{"compound": "Ag2GeO3", "space_group": "Imm2, No. 44", "method": "PBEsol", "DOS near E_F (about ±0.2 eV) [states/eV per atom]": 0.070}
{"compound": "IrGe4", "space_group": "P3_121, No. 152", "method": "LDA", "remark": "doubtful: the average over energy may be far from the value at the Fermi level itself, and can even change the other way", "DOS near E_F (about ±0.4 eV) [states/eV per atom]": 0.237}
{"compound": "NbAg2", "space_group": "P6/mmm, No. 191", "system": "fixed NbCu2 cell", "method": "HSE06", "DOS near E_F (about ±0.2 eV) [states/eV per atom]": 0.176, "average Fermi velocity [10⁵ m/s]": 8.330, "Hill shear modulus [GPa]": 152.4, "Hill Young's modulus E_H [GPa]": 406.4, "elastic stiffness c11 [GPa]": 689.3, "elastic stiffness c12 [GPa]": 330.3}
{"compound": "Cd3HgS4", "space_group": "R3m, No. 160", "system": "(11-20) biaxial strain, ε = +2%", "method": "HSE06", "energy at which optical absorption first reaches 10 per micrometre [eV]": 2.946, "reflectance at 589 nm [%]": 19.38, "n(589 nm)": 2.524, "imaginary refractive index (589 nm)": 0.324, "n(193 nm)": 2.761, "imaginary refractive index (193 nm)": 1.190}
{"compound": "Zr5Se6Te4", "space_group": "P-3m1, No. 164", "system": "+1% (0001) biaxial strain, out-of-plane dimension fixed", "method": "HSE12s+SOC", "DOS near E_F (about ±0.4 eV) [states/eV per atom]": 0.195}
{"compound": "Mn2Fe2PtNi3", "space_group": "I4mm", "method": "r2SCAN", "remark": "doubtful: it relaxed to a cell whose proportions differ from the given one's by over 8%", "polycrystalline transverse sound velocity [km s⁻¹]": 2.691, "Debye temperature derived from elastic moduli [K]": 386.7}
{"compound": "Cs2CrClBr5", "space_group": "I4mm, No. 107", "method": "LAK", "remark": "doubtful: it includes the strain energy of another functional's geometry", "formation enthalpy [eV atom⁻¹]": -1.60}
{"compound": "Sn3Pt2S10", "space_group": "P-3m1, No. 164", "method": "rev-vdW-DF2", "remark": "doubtful: the gap is so narrow that the bands may be inverted", "hole effective mass (harmonic mean over directions) [mₑ]": 0.981}